PBEsol ΔSCF on r2SCAN+rVV10 geometries predicts that a Cl atom (bonded to W) of intact adsorbed WCl5 on clean C54-TiSi2(001) slab (coverage 0.64 × 10¹⁴ cm⁻²) (remark: not checked against measurements; the thin slab distorts; the surface is metastable, as it has a lower form; at best metastable, as a reacted form is lower; a charge-transfer final state, so the main line may lie higher) has a core-level Cl 2p3/2 binding-energy shift (relative to Cl bonded to H in gaseous HCl, after adding the adsorbate-free surface's work function) of -6.02 eV. PBEsol ΔSCF on r2SCAN+rVV10 geometries predicts that a Cl atom (bonded to Sn; Cl-Sn 2.33 Å; one of 3 alike) of intact adsorbed SnCl4 on α-cristobalite SiO2(101) surface with 2.4 OSi(CH3)3 and 2.4 OH groups per nm² (coverage 0.61 × 10¹⁴ cm⁻²) (remark: not checked against measurements; one of several forms of this termination) has a core-level Cl 2p3/2 binding-energy shift (relative to Cl bonded to Sn in gaseous SnCl4) of -1.86 eV.